Simulation summary

crystal	system	method	remark	result
Sb ad-cluster of 3 atoms on Ru(0001)	best structure from the search, no reaction with the substrate	RPBE	the same calculation in r2SCAN+rVV10 missed its lab check	−E_form per atom of the adsorbed cluster, relative to isolated adatoms (positive = stable) 0.03 eV; E_detach (one atom to an isolated adatom) 0.06 eV; binding energy per atom relative to free atoms (positive = bound) 3.96 eV
a 4-atom Ti cluster on α-cristobalite SiO2(101) with 4.9 single silanols per nm²	lowest form found, unreacted with the surface	r2SCAN+rVV10	this method missed its lab check; may include a change of the surface itself; rests on an intact structure that is metastable against reacting with the surface	−E_form per atom of the adsorbed cluster, relative to isolated adatoms (positive = stable) 1.63 eV; E_detach (one atom to an isolated adatom) 2.51 eV; energy per atom relative to the bulk metal 2.29 eV; binding energy per atom relative to free atoms (positive = bound) 2.58 eV; reaction energy for dissociation into adsorbed fragments of 2 and 2 atoms 1.20 eV
Au_2/θ-TaN(0001)-Ta (clean surface, Ta-terminated)	best structure from the search, no reaction with the substrate	PBEsol	the same calculation in r2SCAN+rVV10 missed its lab check	−E_form per atom of the adsorbed cluster, relative to isolated adatoms (positive = stable) -0.01 eV; E_detach (one atom to an isolated adatom) -0.03 eV; energy per atom relative to the bulk metal -0.86 eV; binding energy per atom relative to free atoms (positive = bound) 4.59 eV
W ad-cluster of 6 atoms on a freestanding MoS2 sheet one layer thick, lacking one in 16 of its top S atoms	best structure from the search, no reaction with the substrate	HSE06+D3(BJ)//r2SCAN+rVV10	the same calculation in r2SCAN+rVV10 missed its lab check; each separated part has a vacancy of its own	−E_form per atom of the adsorbed cluster, relative to isolated adatoms (positive = stable) 0.40 eV
a 2-atom Rh cluster on bare β-Si3N4(0001)	lowest form found, unreacted with the surface	HSE06+D3(BJ)//r2SCAN+rVV10	the same calculation in r2SCAN+rVV10 missed its lab check; the surface is metastable, as it has a lower form	−E_form per atom of the adsorbed cluster, relative to isolated adatoms (positive = stable) 0.07 eV; E_detach (one atom to an isolated adatom) 0.15 eV; binding energy per atom relative to free atoms (positive = bound) 4.69 eV
2-atom aluminum cluster supported on bare β-Mo2N(001)	best structure from the search, no reaction with the substrate	RPBE	the same calculation in r2SCAN+rVV10 missed its lab check	−E_form per atom of the adsorbed cluster, relative to isolated adatoms (positive = stable) 0.05 eV; E_detach (one atom to an isolated adatom) 0.10 eV; energy per atom relative to the bulk metal -0.12 eV; binding energy per atom relative to free atoms (positive = bound) 3.27 eV
cluster of 6 Mo atoms on the bare (010) surface of α-MoO3	best structure from the search, no reaction with the substrate	rev-vdW-DF2	the same calculation in r2SCAN+rVV10 missed its lab check; an atom lies within the surface; a larger cell may hold a lower, longer shape; a cluster reacted with the surface in this method; the flat form isn't level	−E_form per atom of the adsorbed cluster, relative to isolated adatoms (positive = stable) 0.23 eV; E_detach (one atom to an isolated adatom) -0.37 eV; energy per atom relative to the bulk metal 1.10 eV; binding energy per atom relative to free atoms (positive = bound) 5.66 eV; reaction energy for dissociation into adsorbed fragments of 4 and 2 atoms -1.28 eV; reaction energy for dissociation into adsorbed fragments of 3 and 3 atoms -0.93 eV
a 3-atom Ta cluster on Cu(111)	lowest form found, unreacted with the surface	RPBE	the same calculation in r2SCAN+rVV10 missed its lab check; rests on an intact structure that is metastable against reacting with the surface	−E_form per atom of the adsorbed cluster, relative to isolated adatoms (positive = stable) 1.88 eV; E_detach (one atom to an isolated adatom) 3.22 eV; energy per atom relative to the bulk metal 2.26 eV; binding energy per atom relative to free atoms (positive = bound) 5.22 eV
W_3/ML-WSe2 (ML = monolayer)	best structure from the search, no reaction with the substrate	rev-vdW-DF2	the same calculation in r2SCAN+rVV10 missed its lab check; rests on an intact structure that is metastable against reacting with the surface	−E_form per atom of the adsorbed cluster, relative to isolated adatoms (positive = stable) 2.96 eV; E_detach (one atom to an isolated adatom) 4.72 eV
Sb_2/h-BN monolayer	best structure from the search, no reaction with the substrate	HSE06+D3(BJ)//r2SCAN+rVV10	the same calculation in r2SCAN+rVV10 missed its lab check	−E_form per atom of the adsorbed cluster, relative to isolated adatoms (positive = stable) 1.38 eV; E_detach (one atom to an isolated adatom) 2.76 eV; binding energy per atom relative to free atoms (positive = bound) 1.63 eV
Ni_6 cluster on the clean m-HfO2(-111) surface	best structure from the search, no reaction with the substrate	r2SCAN+rVV10	this method missed its lab check; rests on an intact structure that is metastable against reacting with the surface	−E_form per atom of the adsorbed cluster, relative to isolated adatoms (positive = stable) 1.21 eV
Ag6 cluster on Ag(111)	best structure from the search, no reaction with the substrate	RPBE	the same calculation in r2SCAN+rVV10 missed its lab check	−E_form per atom of the adsorbed cluster, relative to isolated adatoms (positive = stable) 0.18 eV; E_detach (one atom to an isolated adatom) 0.28 eV; energy per atom relative to the bulk metal 0.30 eV; binding energy per atom relative to free atoms (positive = bound) 1.72 eV; reaction energy for dissociation into adsorbed fragments of 4 and 2 atoms 0.51 eV; reaction energy for dissociation into adsorbed fragments of 3 and 3 atoms 0.64 eV
Ni ad-cluster of 2 atoms on Ti(0001)	best structure from the search, no reaction with the substrate	r2SCAN+rVV10	this method missed its lab check; the slab's magnetism may be an artefact	−E_form per atom of the adsorbed cluster, relative to isolated adatoms (positive = stable) 0.18 eV; E_detach (one atom to an isolated adatom) 0.37 eV; energy per atom relative to the bulk metal 0.18 eV; binding energy per atom relative to free atoms (positive = bound) 4.67 eV
cluster of 4 Ir atoms on TiN(111) where the next N layer is replaced in full by NH	best structure from the search, no reaction with the substrate	r2SCAN+rVV10	this method missed its lab check; rests on an intact structure that is metastable against reacting with the surface; an idealized termination	−E_form per atom of the adsorbed cluster, relative to isolated adatoms (positive = stable) 1.17 eV; E_detach (one atom to an isolated adatom) 2.00 eV; energy per atom relative to the bulk metal 3.41 eV; binding energy per atom relative to free atoms (positive = bound) 4.17 eV; reaction energy for dissociation into adsorbed fragments of 2 and 2 atoms 2.95 eV
6-atom Cu nanocluster on the CH3-capped Si(111) surface, one CH3 per top Si atom	best structure from the search, no reaction with the substrate	PBEsol	the same calculation in r2SCAN+rVV10 missed its lab check; an atom lies within the surface; includes the cost of raising sunken adatoms to the surface	−E_form per atom of the adsorbed cluster, relative to isolated adatoms (positive = stable) -0.34 eV
a 2-atom Ag cluster on bare GaN(10-10)	lowest form found, unreacted with the surface	r2SCAN+rVV10	this method missed its lab check	−E_form per atom of the adsorbed cluster, relative to isolated adatoms (positive = stable) 0.51 eV; E_detach (one atom to an isolated adatom) 1.03 eV; energy per atom relative to the bulk metal 0.96 eV; binding energy per atom relative to free atoms (positive = bound) 2.21 eV